DFT results

Crystal, System, Method, Remark, ¹⁷O NMR quadrupolar coupling parameter C_Q [MHz]
amorphous InGaZnO4 quenched at 270 K/ps, "O atom (bonded to 2 In, 1 Ga and 1 Zn; 3.52 Å from the defect) at an O vacancy (charge 0; the missing O was bonded to 3 In and 1 Ga; nearest metals In at 1.5 Å, In at 2.1 Å, In at 2.4 Å, Ga at 2.8 Å and In at 3.7 Å)", HSE06 on r²SCAN geometries, such values missed their lab check; a learned potential made the glass, 5.07